First-principles data

crystal  space group  system  functional  remark  result
Si2CGe  P63mc  -0.75% biaxial strain in the (0001) plane  DFT-r2SCAN  -  strain perpendicular to the (0001) plane 0.295 %
AlCdInSc  Pmmm  -  DFT-r2SCAN  -  E_f -0.36 eV per atom
NiGeO3  R-3  -  rigid-ion Morse (force field)  -  elastic stiffness c44 70.09 GPa; ν_H 0.291; aggregate compressional wave velocity V_P 7.353 km s⁻¹; v_t (polycrystal) 3.995 km s⁻¹; elastic Debye temperature θ_D 620.8 K
ZrTeHI  R3m  -  DFT (LDA)  -  atomic volume 21.8 A^3/atom
TaMg5O6  C2/m  -  DFT-PBEsol  doubtful: a missing or small moment may come from starting with too little spin, or none; without LO-TO splitting  top zone-centre optical mode 542 cm⁻¹
Mg2SrBa2Sb4  C2/m  -  DFT-r2SCAN  -  atomic volume 34.3 A^3/atom
Lu2CCl2  R-3m  3 GPa  r2SCAN+D3(BJ)  -  relative volume change -5.701 %
Cu4SiGeS6  Cm  -  DFT-PBEsol  -  lowest zone-center optical phonon frequency (negative if imaginary) 66.89 cm⁻¹